Calculated properties

Formula & Symmetry & Case & Theory & Remark & Result \\
\hline
thermal ALD of W on W(110) from WO2Cl2, then O2, then CH3OH & - & doses: 10 Pa for 2 s then 100 Pa for 10 s then 100 Pa for 10 s, with 5 s purges & a mean-field microkinetic model on r2SCAN+rVV10//rev-vdW-DF2 (worse than guessing on published processes) & this model missed its lab check; saturation is unsure, as dense layers rebuild the surface; no growth of W, with solid W17O47 favoured; that may be false, as this functional puts deposition too far uphill & net W atom uptake per ALD cycle at 100 °C 0.00 atoms/nm²; net W atom uptake per ALD cycle at 200 °C 0.00 atoms/nm²; net W atom uptake per ALD cycle at 300 °C 0.00 atoms/nm²; net W atom uptake per ALD cycle at 400 °C 0.00 atoms/nm² \\
ferroelectric LiTaO$_3$ & No. 161 & $\mathrm{Bi_{Li}}$ defect & r2SCAN with HSE06 band edges & an unsure finite-size correction & zero-phonon line for electron capture in charge state +4 3.63 eV; relaxation energy for electron capture in charge state +4 1.24 eV; mean phonon energy E$_{ph}$ for capture of an electron by the +4 charge state 69 meV; lower bound on the electron–phonon coupling strength (Huang–Rhys S) for electron capture at defect charge +4 17.8; configuration-coordinate crossing-point barrier for electron capture by the +4 charge state 1.15 eV; emission FWHM at 300 K for electron capture in charge state +4 0.74 eV \\
zinc-blende CdTe & No. 216 & $\mathrm{Ta_{Cd}}$ defect, total magnetic moment 0 μB for q = +3 and 1 μB for q = +2 & r2SCAN & such values missed their lab check & emission FWHM at 0 K for electron capture in charge state +3 0.14 eV \\
SiHCl$_2$(ads) on TiSi$_2$(111) (C54 phase, Si-terminated, precovered with CH$_3$ at 10.3 × 10¹⁴ cm⁻²) & - & slab cell with a surface area of 1.36 nm² & RPBE//rev-vdW-DF2 & the same calculation in rev-vdW-DF2 missed its lab check on clean surfaces; the surface itself rearranges; includes a transfer of charge that depends on the cell, and is probably overstated; the layer has a lower arrangement that the search missed; may include a further rebuilding of the surface & energy of formation from HCl(g), SiH$_4$(g) and H$_2$(g) 0.12 eV \\
NH$_2$/NH-terminated β-Si$_3$N$_4$(0001) (6.0 NH$_2$ nm⁻², 6.0 NH nm⁻²) & - & band of the rock of CH3 bonded to Si (the 2nd highest in wavenumber of 3 such; one mode per cell) at the reacting site after the step N-H* + SiMe3Cl → N-SiMe2Cl* + CH4, 1.5 nm² per periodic cell & rev-vdW-DF2 & not checked against measurements; the product may have lower forms & IR intensity per cell with the field normal to the surface 1.8 km/mol \\
p(2×2)-O on Ru(0001) at a quarter monolayer in hcp hollows & - & band of the up-and-down vibration of H bonded to three Ru (one mode per cell) at the reacting site after the step MeOH → OMe* + H* (MeOH dissociates at a bond to H), 1.0 nm² per periodic cell & r2SCAN+rVV10 & such values missed their lab check in r2SCAN+rVV10; the product may have lower forms & ω$_{harm}$ 1189 cm^-1; harmonic frequency with H replaced by D 843 cm^-1 \\
amorphous In-Ga-Zn-O (In:Ga:Zn = 2:1:3) & - & O atom (neighbours Zn at 2.01 Å (which has 4 O), In at 2.14 Å (5 O), In at 2.14 Å (5 O), In at 2.37 Å (5 O)), quenched sample no. 2, free of defects, convolved with a 1 eV broadening function, energies calibrated on the observed peak of ZnO & LAK with a full core hole on r2SCAN geometries & not checked against measurements; a learned potential made the glass & O K-edge σ$_{abs}$ at peak 1 of 3 1.13 Mb; σ$_{peak}$ (O K-edge, 2nd of 3 peaks) 0.73 Mb; O K-edge XANES intensity at the top of peak 3 of 3 (as a cross section) 0.72 Mb \\
otherwise H-covered Si(001)-2×1 & - & gain peak (mostly the symmetric Si-H stretch of SiH3 bonded to Si) in the infrared difference spectrum (after less before, reacting groups only, field normal to the surface, 20 cm-1 line width) of the step SiH3Cl(g) → SiH3* + Cl* (at the two atoms of one dimer (bare Si and bare Si)), 2.4 nm² cell & r2SCAN+rVV10 & not checked against measurements; the product may have lower forms & IR intensity gain per cell, expressed as a single line of equal peak height 19 km/mol \\
O_i near Al$_2$O$_3$/Ga-terminated GaAs(001) & - & 2.4 Å into the GaAs from interface 2, the lower cation-terminated (001) face of GaAs against Al2O3, bonded to 1 As + 1 Ga at charge 0, bonded to 4 Ga at charge -2 & HSE06 & one site in one model; one charge is only metastable; its depth differs with its charge; this method missed its lab check; includes rebonding & offset ΔQ of the potential energy minima in the configuration coordinate diagram, 0/-2 23.8 amu^½ Å \\
dissociation of adsorbed CH$_3$CH(CH$_3$)OH into adsorbed CH$_3$C(CH$_3$)OH and H on Cl-precovered Rh(111) (6.0 Cl atoms per nm²) & - & slab cell with a surface area of 1.01 nm² & harmonic transition-state theory on r2SCAN+rVV10//rev-vdW-DF2 & the same calculation in rev-vdW-DF2 missed its lab check on clean surfaces' barriers; the barrier may be too high, as the path starts above the reactants' lowest state; the barrier may be too low, as DFT didn't follow the whole path; any barrier to entering the layer is left out; the slab's lower magnetic state isn't used; may be too fast, as any rise to the separated fragments isn't counted & log10 of the reactive sticking probability at 300 °C, assuming no blocking by the layer -3.8 \\
H transport along the Σ7 symmetric tilt grain boundary of fcc Ir (boundary plane (321), tilt axis [$\bar{1}$11]) & - & - & r2SCAN & this method missed its lab check & interstitial H migration energy along [$\bar{1}$11] 0.21 eV; interstitial H migration energy along [1$\bar{4}$5] 0.40 eV \\
Ge(111) surface with each topmost Ge atom bonded to one H atom & - & etch step (*Ge)SiH3 + HCl(g) → *GeH + SiH3Cl(g) (HCl breaking the last Si-Ge back bond), A$_{cell}$ = 1.25 nm² & transition-state theory on rev-vdW-DF2//r2SCAN+rVV10 & r2SCAN+rVV10 missed its lab check on barriers & decadic logarithm of the barrier-crossing frequency per vacant site in s⁻¹ from the gas at 1 Torr and 25 °C -16.1; decadic logarithm of the barrier-crossing frequency per vacant site in s⁻¹ from the gas at 1 Torr and 250 °C -8.3; decadic logarithm of the barrier-crossing frequency per vacant site in s⁻¹ from the gas at 1 Torr and 600 °C -4.0; base-10 logarithm of the first-order rate constant in s⁻¹ for reaction of the adsorbed reactant at 25 °C -9.6; base-10 logarithm of the first-order rate constant in s⁻¹ for reaction of the adsorbed reactant at 250 °C -0.8 \\
unmodified NiAl (110) surface & - & ordered monolayer of the thiol C2H6S (R-SH → RS* + ½ H2, R = ethyl), molecules packed at 3.46 per nm², 2 to a cell & rev-vdW-DF2 & this kind of calculation missed its lab check; such changes were mostly too negative & work-function modification Δϕ due to the coating -1.56 eV \\
amorphous In-Ga-Zn oxide (In:Ga:Zn = 2:3:1) & - & O atom (bonded to 2 In and 1 Ga; 3.00 Å from the defect) at an O vacancy holding one H (charge +1; as H on metal; the missing O was bonded to 3 In; nearest metals In at 2.0 Å, In at 2.1 Å, In at 2.4 Å, Ga at 3.1 Å and Zn at 3.3 Å) & r2SCAN & not checked against measurements; a learned potential made the glass; without the cell's charged background, about 0.2 eV higher per unit of positive charge; with the core hole its sign may differ & initial-state oxygen 1s core-electron binding energy minus its mean value in the film without defects 0.18 eV; initial-state oxygen 1s core-electron binding energy minus that of the same atom without the defect 0.18 eV \\
hydroxylated monoclinic ZrO2(-111), with 4.5 bridging OH per nm² & - & surface Zr atom (bonded to 6 O, and to O of the adsorbate; 1.3 Å below the adsorbate-free surface's top heavy atom) beside intact adsorbed SiMe3(OEt), coverage 0.75 per nm² & r2SCAN ΔSCF on r2SCAN+rVV10 geometries & its lab check passed, but had no case like this; its calibration, in a metal, may not carry over; a bond of the surface opens; less sure for a transition metal in a compound & BE(Zr 3d5/2) relative to E$_{vac}$ of the surface prior to adsorption (single-line experimental calibration) 186.52 eV \\
a-Si$_2$N$_2$O with coverages of 1.7 nm⁻² for NH$_2$, 3.4 nm⁻² for OH and 3.4 nm⁻² for NH & - & etch step (*O)SiF3 + HF(g) → *OH + SiF4(g) (HF breaking the last Si-O back bond, with a neighbouring group of the surface as the proton's relay; once the site has reacted with 2 HF; the site also has a dative bond to *NH2), at the Si whose 1.77 Å bond ruptures, initially bound to F at 1.64, 1.64 and 1.67 Å, N at 1.74 Å and O at 1.77 Å, lateral cell area 1.18 nm² & r2SCAN+rVV10 & its edge-sharing tetrahedra may be unusually reactive; one patch of a glass that a learned potential made; one site of one small amorphous model; other bonds change too; the reference surface relaxed to a lower form; the surface is metastable, as it has a lower form & final-state length of the newly formed N–H bond 1.02 Å; final-state length of the newly formed O–H bond 1.00 Å \\
pseudomorphic Si$_{0.5}$Ge$_{0.5}$/Si(001) & - & Si atom (bonded to 2 Si at 2.37 to 2.50 Å and 1 Ge at 2.42 Å; 2.0 Å from the defect's centre; 2.1 Å into the Si0.5Ge0.5 from the interface) at a Ge vacancy (charge -1; spin moment 1 μB; 3.5 Å into the Si0.5Ge0.5 from the interface) in a stack & HSE06 ΔSCF & atoms' shifts narrowly missed their lab check; one small model of the interface; the mean of any spin-split line; includes a move of the unpaired electrons, which photoemission may not show; the frozen core made Si's shifts 12% too large in test molecules & Si 2p BE shift (reference: mean line position inside defect-free Si$_{0.5}$Ge$_{0.5}$) -0.10 eV \\
α-Al2O3 & R-3c & F on O's site next to interstitial H, net spin 1 μB at charge +3 and 0 μB at charge +2, in a metastable form at charge +3 & HISS & the pair isn't bound at some charges & generalized coordinate change ΔQ, charge states +3/+2 1.70 amu^½ Å; ΔR$_{max}$ between charge states +3 and +2 0.19 Å \\
added sulfur atom in amorphous Ru$_{50}$Ta$_{50}$ & - & averaged over cells, most stable site half occupied in equilibrium with ideal triplet S$_2$ gas & PBEsol on rescaled r2SCAN geometries & not checked against measurements; a learned potential made the glass & log₁₀(p/bar) of the gas at 25 °C -66.9; log₁₀(p/bar) of the gas at 100 °C -51.4; log₁₀(p/bar) of the gas at 400 °C -24.1 \\
tetragonal MgZnSe$_2$ & No. 115 & $\mathrm{Sn_{Zn}}$ defect, ordered alloy, at the chemical-potential limit that minimizes the defect formation energy, μ_Sn = 0 eV and μ_Zn = -0.7 eV referenced to the elements & r2SCAN+rVV10 with HSE06 band edges & not checked against measurements & defect formation energy at the valence band maximum (q = +2) -1.56 eV; defect formation energy at the valence band maximum (q = +1) -0.37 eV; defect formation energy at the valence band maximum (q = 0) 1.23 eV; defect formation energy at the valence band maximum (q = -1) 4.54 eV; defect formation energy at the valence band maximum (q = -2) 8.11 eV; defect formation energy at mid-gap 1.10 eV \\
crystalline AlAs (F-43m) containing 6.25 Si_As impurities per hundred As sites (1.4×10²¹ cm⁻³) & - & periodically repeated neutral dopants, lattice constants fixed at the undoped r2SCAN values, no SOC & TASK on r2SCAN geometries & the same calculation in HSE06 missed its lab check & calculated ΔE$_g$ (undoped host, same hole density, jellium background) 0.056 eV; optical effective mass m*$_{opt}$ of the dopant-free host with as many holes and a uniform neutralizing background 0.579 m_e; unscreened Drude plasma frequency of the pure host with equivalent jellium-compensated hole doping 1.80 eV \\
monoclinic (P21/c) Hf0.75Zr0.25O2 with Mg on 3.12% of the cation sites and compensating vacancies on 1.56% of the O sites & - & stress-free, one quasi-random Hf23Zr8MgO63 cell & r2SCAN+rVV10 & - & average Born effective charge of Mg 2.27 e; average Born effective charge of Hf 5.13 e; average Born effective charge of Zr 5.16 e; average Born effective charge of O -2.56 e \\
threefold-coordinated Ga atom with one dangling bond and three N neighbours, near the interface between SiO$_2$ and the polar faces of GaN & - & 0.7 Å into the GaN from interface 1, the Ga face, (0001), of GaN against SiO2, total charge 0, reaction: among the atoms of Ga-Cl + H2O, a step that breaks Ga-O, Ga-O and Ga-Cl and forms Ga-Cl, Ga-O and Ga-O & HISS & one path at one site in one model; not checked against measurements & reaction energy -0.42 eV \\
Re monomer on bare AlN(10$\bar{1}$0) & - & - & transition-state theory on HSE06//r2SCAN+rVV10 with r2SCAN+rVV10's prefactor & the same calculation in r2SCAN+rVV10 missed its lab check on barriers; assumes that the spin changes freely along the path; functionals disagree on its spin & single-path hopping rate in the most favorable direction at 25 °C 4.5e+08 s⁻¹; single-path hopping rate in the most favorable direction at 100 °C 2.4e+09 s⁻¹; single-path hopping rate in the most favorable direction at 250 °C 1.7e+10 s⁻¹; single-path hopping rate in the most favorable direction at 400 °C 4.9e+10 s⁻¹ \\
the reaction Ni(CH3N(CH3)CH2C(CH3)O)(dmap)* → Ni(dmap)* + CH3N(CH3)CH2C(CH3)O* on Ni/Si-terminated NiSi(010) (axes b < a < c) & - & dmap: 1-dimethylamino-2-propoxide & r2SCAN+rVV10//rev-vdW-DF2 & this method puts whole depositions too far uphill & reaction energy at infinite separation of the adsorbed species -2.47 eV \\
aqueous species Ta(C$_3$H$_4$O$_3$)(OH)$_4$⁻ & - & distorted octahedral, singlet, ligand bound by 1 alcohol O and 1 carboxyl O; ligand, in any protonation state: L-lactate & ωB97M-V/SMD//B3LYP-D4 with no outer waters & - & energy of the highest occupied molecular orbital -9.790 eV; energy of the lowest unoccupied molecular orbital (which may be diffuse) 0.849 eV; continuum solvation energy -286.5 kJ mol⁻¹; dipole moment about the center of mass 6.97 D \\
an isolated pair of neutral Os and Hg atoms & - & lowest electronic state found, classical scattering by the repulsive part of the potential, by centre-of-mass energy & scalar-relativistic ωB97M-V & not checked against measurements & transport cross-section σ$_{tr}$ at E = 100 eV 5.82 Å²; transport cross-section σ$_{tr}$ at E = 300 eV 3.83 Å²; transport cross-section σ$_{tr}$ at E = 1000 eV 2.29 Å²; transport cross-section σ$_{tr}$ at E = 3000 eV 1.34 Å² \\
non-crystalline In-Zn oxide of metal composition In:Zn = 1:1 & - & O atom (bonded to 2 In and 2 Zn; 3.65 Å from the defect) at interstitial H (charge +1; as a hydroxyl; nearest metals Zn at 2.5 Å, Zn at 2.5 Å, In at 2.6 Å, Zn at 2.9 Å and Zn at 2.9 Å) & HSE06 on r2SCAN geometries & such values missed their lab check; a learned potential made the glass; the sign means little, as η is near 1 & ¹⁷O QCC (C_Q) 2.72 MHz \\
zinc-blende GaAs & F-43m & S on As's site next to Si on Ga's site, charge 0, C3v symmetry, local vibrational mode: the highest of 3, shared by the defect's S and Si, 2-fold degenerate & r2SCAN & - & harmonic frequency shift Δω for ³⁴S relative to ³²S at the defect's sulfur site -4.1 cm^-1; isotopic shift Δν in the harmonic approximation (³⁰Si relative to ²⁸Si at the Si atom of the defect) -1.1 cm^-1 \\
diffusion of the pair of substitutional C and a vacancy on Si sites along the coincidence interface of tetragonal MoSi2(110) with Ta-terminated WC-type TaN(0001) & - & matched at 4:9 surface cells, rotated by 0.1°, TaN strained by 2.8% and 2.5% & r2SCAN & this method missed its lab check; an idealized interface; may be too low, as the bulk's cell is small & migration barrier in the easiest direction minus the bulk's, plus the segregation energy -2.11 eV \\
aqueous conversion of [Mo(C6H6O7)(OH)2(H2O)] (distorted octahedral, triplet, ligand bound by 1 alcohol OH and 2 carboxyl O, protonated at carboxyl O and coordinated alcohol O) to [MoO(C6H6O7)(H2O)2] (octahedral, singlet, ligand bound by 1 alcohol O and 2 carboxyl O, protonated at carboxyl O ×2) & - & balanced by liquid water; ligand, in any protonation state: citrate & PBE0-D3(BJ)/SMD//B3LYP-D4 with no outer waters & not checked against measurements & change in standard Gibbs free energy at 25 °C 18.5 kJ mol⁻¹ \\
breakdown of (CH₃)₂NNH₂* into N(CH₃)₂* and NH₂* on an Mo(110) surface carrying a preadsorbed I layer of 5.3 atoms per nm² & - & 1.12 nm² cell & rev-vdW-DF2 & this method missed its lab check on clean surfaces' barriers; the barrier may be too high, as the path starts above the reactants' lowest state; the layer rearranges into a higher form than its reference, and a lower one may exist & activation energy from the adsorbed reactant 0.77 eV; change in apparent activation energy relative to the clean surface, both measured from the gas phase 1.25 eV \\